Mg2TiAu3 (space group P4/mmm) | optB86b-vdW+SOC | mean density of states in a window of roughly ±0.2 eV centred on E<sub>F</sub>: 0.549 states/eV per atom | maximum local spin moment: 0.674 μ_B | maximum absolute local orbital moment: 0.012 μ_B
BaMg<sub>3</sub> (space group Fm-3m), (110)-oriented surface, thickness t = 22.0 Å | DFT (r2SCAN) | mean density of states in a window of roughly ±0.2 eV centred on E<sub>F</sub>: 0.676 states/eV per atom
RhPdAs, (10-10) film, about 11 Å thick (on the ordered crystal's own axes), with Cu for the outermost Pd | DFT-PBEsol | mean density of states in a window of roughly ±0.2 eV centred on E<sub>F</sub>: 0.437 states/eV per atom
In<sub>3</sub>Sn (space group Pm-3m), (111)-oriented surface, thickness t = 5.4 Å | HISS (remark: doubtful) | mean density of states in a window of roughly ±0.2 eV centred on E<sub>F</sub>: 0.333 states/eV per atom
NdNi2P2 (space group I4/mmm) | MS-PBEl (remark: doubtful: the cell isn't fully relaxed) | mean density of states in a window of roughly ±0.2 eV centred on E<sub>F</sub>: 0.386 states/eV per atom | spin polarization near E<sub>F</sub>: 7.98 % | maximum local spin moment: 2.747 μ_B
Zr2InN (space group R-3m), (11-20) surface, 9.8 Å film | DFT-PBEsol | mean density of states in a window of roughly ±0.2 eV centred on E<sub>F</sub>: 0.439 states/eV per atom
Zr<sub>3</sub>O<sub>2</sub> (space group R-3c), (10-11)-oriented surface, thickness t = 11.5 Å | hybrid DFT (HSE06) | mean density of states in a window of roughly ±0.2 eV centred on E<sub>F</sub>: 0.362 states/eV per atom
Zr<sub>3</sub>Mn<sub>2</sub>Au (space group P4/mmm), (110)-oriented surface, thickness t = 4.5 Å | DFT (r2SCAN) (remark: doubtful) | mean density of states in a window of roughly ±0.2 eV centred on E<sub>F</sub>: 0.846 states/eV per atom
Hf<sub>2</sub>ZrVN<sub>4</sub> (space group R3m), (11-20)-oriented surface, thickness t = 6.3 Å | DFT-PBEsol | mean density of states in a window of roughly ±0.2 eV centred on E<sub>F</sub>: 0.511 states/eV per atom
Mg4Sc5Ni (space group P4/mmm) | DFT-PBEsol | mean density of states in a window of roughly ±0.2 eV centred on E<sub>F</sub>: 1.018 states/eV per atom | G<sub>H</sub>: 26.60 GPa | VRH Young's modulus: 68.91 GPa | elastic modulus C<sub>11</sub>: 101.5 GPa | elastic modulus C<sub>12</sub>: 25.93 GPa | elastic modulus C<sub>13</sub>: 49.75 GPa
Pt2Au2Cu3 (space group P-1), (001) surface, 12.3 Å film | DFT-PBEsol | mean density of states in a window of roughly ±0.2 eV centred on E<sub>F</sub>: 0.475 states/eV per atom
IrAu<sub>2</sub>Zn<sub>5</sub> (space group I4/mmm), (100)-oriented surface, thickness t = 10.0 Å | r²SCAN+SOC | mean density of states in a window of roughly ±0.2 eV centred on E<sub>F</sub>: 0.255 states/eV per atom